First-principles data

Q: What does DFT-PBE give for the (110) surface of Al2Cu (Immm) (9.0 Å film)?
A: The mean distance to the nearest neighbour is 2.670 Å, the distance between the film's outermost nuclei is 6.861 Å and the shortest distance between two atoms is 2.645 Å.